{"formula": "Al5Si4C4N5", "sg": "P3m1", "case": "gap: HSE06, wavelength: 589, thickness: 500", "xc": "r2SCAN+rVV10 with independent particles and HSE06's gap, where absorption reaches 1 per μm", "remark": "by direct transitions alone, 2.95 eV above the indirect gap", "optical absorption edge taken at α = 1 μm⁻¹ [eV]": 3.95}
{"formula": "orthorhombic BiSr₄LiTe₃", "sg": "Pbcm, No. 57", "case": "gap: HSE06, wavelength: 589, thickness: 500", "xc": "r2SCAN with independent particles and HSE06's gap, where absorption reaches 1 per μm", "remark": "0.39 eV above the gap", "optical absorption edge taken at α = 1 μm⁻¹ [eV]": 2.20}
{"formula": "monoclinic PtCa₈Ge₁₅O₄₀", "sg": "Cm, No. 8", "case": "gap: own, wavelength: 589, thickness: 500", "xc": "r2SCAN with independent particles and r2SCANh's gap, where absorption reaches 1 per μm", "remark": "0.46 eV above the gap", "optical absorption edge taken at α = 1 μm⁻¹ [eV]": 3.15}
{"formula": "triclinic Gd₈Si₄O₁₉", "sg": "P1, No. 1", "case": "gap: HSE06, wavelength: 589, thickness: 500", "xc": "r2SCAN with independent particles and HSE06's gap, where absorption reaches 1 per μm", "optical absorption edge taken at α = 1 μm⁻¹ [eV]": 4.21}
{"formula": "rhombohedral GaTe", "sg": "R3m, No. 160", "case": "gap: HSE06, wavelength: 589, thickness: 500", "xc": "r2SCAN with independent particles and HSE06's gap, where absorption reaches 1 per μm", "remark": "by direct transitions alone, 0.79 eV above the indirect gap", "optical absorption edge taken at α = 1 μm⁻¹ [eV]": 2.07}
{"formula": "K15Sc7Ir8O30", "sg": "C2/m", "case": "gap: HSE06, wavelength: 589, thickness: 500", "xc": "r2SCAN with independent particles and HSE06's gap, where absorption reaches 1 per μm", "remark": "0.40 eV above the gap", "optical absorption edge taken at α = 1 μm⁻¹ [eV]": 3.80}
{"formula": "tetragonal ThY₂SiON₄", "sg": "I4/mcm, No. 140", "case": "gap: HSE06, wavelength: 589, thickness: 500", "xc": "r2SCAN with independent particles and HSE06's gap, where absorption reaches 1 per μm", "remark": "0.45 eV above the gap", "optical absorption edge taken at α = 1 μm⁻¹ [eV]": 3.50}
{"formula": "KZnP", "sg": "P63/mmc", "case": "gap: HSE06, wavelength: 589, thickness: 500", "xc": "r2SCAN+rVV10 with independent particles and HSE06's gap, where absorption reaches 1 per μm", "optical absorption edge taken at α = 1 μm⁻¹ [eV]": 1.81}
{"formula": "monoclinic Fe₂MgO₃", "sg": "C2/c, No. 15", "case": "gap: HSE06, wavelength: 589, thickness: 500", "xc": "r2SCAN+U with independent particles and HSE06's gap, where absorption reaches 1 per μm", "remark": "1.19 eV above the gap", "optical absorption edge taken at α = 1 μm⁻¹ [eV]": 3.84}
{"formula": "triclinic AlZn₂Cd₂LiS₆", "sg": "P1, No. 1", "case": "gap: HSE06, wavelength: 589, thickness: 500", "xc": "r2SCAN with independent particles and HSE06's gap, where absorption reaches 1 per μm", "optical absorption edge taken at α = 1 μm⁻¹ [eV]": 3.38}
{"formula": "CoSc2O4", "sg": "Fd-3m", "case": "gap: HSE06, wavelength: 589, thickness: 500", "xc": "r2SCAN+U with independent particles and HSE06's gap, where absorption reaches 1 per μm", "optical absorption edge taken at α = 1 μm⁻¹ [eV]": 4.95}
{"formula": "trigonal Ta₂Ni₂Mg₂O₉", "sg": "P3̄c1, No. 165", "case": "gap: HSE06, wavelength: 589, thickness: 500", "xc": "r2SCAN+U with independent particles and HSE06's gap, where absorption reaches 1 per μm", "optical absorption edge taken at α = 1 μm⁻¹ [eV]": 5.10}
{"formula": "trigonal Zn₃MgTeS₃", "sg": "P3m1, No. 156", "case": "gap: HSE06, wavelength: 589, thickness: 500", "xc": "r2SCAN+rVV10 with independent particles and HSE06's gap, where absorption reaches 1 per μm", "remark": "1.60 eV above the gap", "optical absorption edge taken at α = 1 μm⁻¹ [eV]": 3.10}
{"formula": "orthorhombic Cs₄GeSiAs₄", "sg": "I222, No. 23", "case": "gap: HSE06, wavelength: 589, thickness: 500", "xc": "r2SCAN with independent particles and HSE06's gap, where absorption reaches 1 per μm", "remark": "by direct transitions alone, 0.55 eV above the indirect gap", "optical absorption edge taken at α = 1 μm⁻¹ [eV]": 2.11}
{"formula": "triclinic Se₁₆O₃₁", "sg": "P1, No. 1", "case": "gap: HSE06, wavelength: 589, thickness: 500", "xc": "r2SCAN+rVV10 with independent particles and HSE06's gap, where absorption reaches 1 per μm", "optical absorption edge taken at α = 1 μm⁻¹ [eV]": 1.90}
{"formula": "BaMg6Al6Ti2O20", "sg": "R-3", "case": "gap: HSE06, wavelength: 589, thickness: 500", "xc": "r2SCAN+U with independent particles and HSE06's gap, where absorption reaches 1 per μm", "remark": "by direct transitions alone, 0.07 eV above the indirect gap", "optical absorption edge taken at α = 1 μm⁻¹ [eV]": 5.50}
{"formula": "monoclinic Tl₂Ba₅Mn₅S₁₂O₄₈", "sg": "P2, No. 3", "case": "gap: own, wavelength: 589, thickness: 500", "xc": "r2SCAN+U with independent particles and r2SCAN+U's gap, where absorption reaches 1 per μm", "remark": "1.23 eV above the gap", "optical absorption edge taken at α = 1 μm⁻¹ [eV]": 3.19}
{"formula": "triclinic W₈Nb₈GaInCs₆O₄₈", "sg": "P1, No. 1", "case": "gap: HSE06, wavelength: 589, thickness: 500", "xc": "r2SCAN+U with independent particles and HSE06's gap, where absorption reaches 1 per μm", "remark": "by direct transitions alone, 0.07 eV above the indirect gap", "optical absorption edge taken at α = 1 μm⁻¹ [eV]": 3.47}
{"formula": "monoclinic V₄Sn₃O₁₆", "sg": "C2/m, No. 12", "case": "gap: HSE06, wavelength: 589, thickness: 500", "xc": "r2SCAN with independent particles and HSE06's gap, where absorption reaches 1 per μm", "remark": "by direct transitions alone, 0.20 eV above the indirect gap", "optical absorption edge taken at α = 1 μm⁻¹ [eV]": 4.56}
{"formula": "pyrochlore Sc₂Ge₂O₇", "case": "gap: HSE06, wavelength: 589, thickness: 500", "xc": "r2SCAN with independent particles and HSE06's gap, where absorption reaches 1 per μm", "remark": "by direct transitions alone, 0.11 eV above the indirect gap", "optical absorption edge taken at α = 1 μm⁻¹ [eV]": 5.71}
{"formula": "tetragonal Ba₄SrH₄(CN₂)₃", "sg": "P4/mbm, No. 127", "case": "gap: HSE06, wavelength: 589, thickness: 500", "xc": "r2SCAN with independent particles and HSE06's gap, where absorption reaches 1 per μm", "remark": "0.64 eV above the gap", "optical absorption edge taken at α = 1 μm⁻¹ [eV]": 3.94}
{"formula": "orthorhombic SrCaS₂O₈", "sg": "Pmmn, No. 59", "case": "gap: HSE06, wavelength: 589, thickness: 500", "xc": "r2SCAN with independent particles and HSE06's gap, where absorption reaches 1 per μm", "remark": "0.99 eV above the gap", "optical absorption edge taken at α = 1 μm⁻¹ [eV]": 8.79}
{"formula": "orthorhombic ZnSrO₂", "sg": "Pnma, No. 62", "case": "gap: HSE06, wavelength: 589, thickness: 500", "xc": "r2SCAN with independent particles and HSE06's gap, where absorption reaches 1 per μm", "optical absorption edge taken at α = 1 μm⁻¹ [eV]": 3.89}
{"formula": "monoclinic NbAgKCsS₄", "sg": "C2/c, No. 15", "case": "gap: HSE06, wavelength: 589, thickness: 500", "xc": "r2SCAN with independent particles and HSE06's gap, where absorption reaches 1 per μm", "remark": "by direct transitions alone, 0.09 eV above the indirect gap", "optical absorption edge taken at α = 1 μm⁻¹ [eV]": 3.23}